DFT results

According to DFT (r2SCAN), CoGaGe2 in P3m1 has a formation energy of 0.0 eV/atom. According to DFT (r2SCAN), ScGa2N3 in Pnma has a formation energy of -0.9 eV/atom. According to DFT (r2SCAN), HfMoRu in P4mm has a formation energy of -0.6 eV/atom. According to r2SCAN+rVV10, Sc4Ge2As9 in P-3m1 has a formation energy of -0.8 eV/atom. According to DFT (r2SCAN), Ge3SiTe5 in P21/c has a formation energy of -0.1 eV/atom. According to DFT (r2SCAN), PdSc2O4 in P21/c has a formation energy of -2.9 eV/atom. According to DFT (r2SCAN), SrMg2Ge in P63/mmc has a formation energy of -0.2 eV/atom. According to DFT (r2SCAN), MoBeB in P63/mmc has a formation energy of -0.4 eV/atom. According to DFT (r2SCAN), Ni2SnO4 in Fd-3m has a formation energy of -1.4 eV/atom. According to r2SCAN+rVV10, MgRu3Sb3 in P21/c has a formation energy of -0.2 eV/atom. At the r2SCAN+U level, Ti2NbO5 in Pmn21 (treated as non-magnetic) shows a formation energy of -3.0 eV/atom. According to DFT (r2SCAN), Ca2SnPF3 in P-3m1 has a formation energy of -2.9 eV/atom.